HSE06 on r2SCAN geometries predicts that an O atom (bonded to 1 In, 1 Ga and 2 Zn; 3.83 Å from the defect) at interstitial H (charge -1; as a hydroxyl; nearest metals In at 2.6 Å, Zn at 2.6 Å, Ga at 3.0 Å, Ga at 3.0 Å and Ga at 3.1 Å) in amorphous InGaZnO4 with a low mass density of 5.24 g cm⁻³ (remark: such values missed their lab check; a learned potential made the glass; metals trap two of the electrons, and in HSE06 such forms are almost never as stable as charge +1) has a ¹⁷O C_Q of 1.68 MHz.